Calculated properties

## Al4Pd3Y2Mg (space group P-4m2), neutral Kr interstitial (Kr_i), 30-atom cell, from the pure elements
r2SCAN meta-GGA results
ΔEf: 5.25 eV

## AlBa3N3 (space group P63/m), neutral Al interstitial (Al_i), 42-atom cell, from the pure elements
MS0 results
remark: doubtful: it includes the strain energy of another functional's geometry
ΔEf: -0.16 eV